First-principles data

Compound, System, Theory, Remark, Electron affinity χ [eV]
Ti3SnSe8, two-dimensional (2D) nanosheet, HSEsol, "doubtful: the run may have ended in a false, metastable or unconverged electronic or spin state", 5.51